Crystal & Method & ΔE$_f$ [eV/atom] & experimental value \\
\hline
AlN & r2SCAN & -1.63 & formation enthalpy -318 kJ/mol (hexagonal, 298.15 K) \\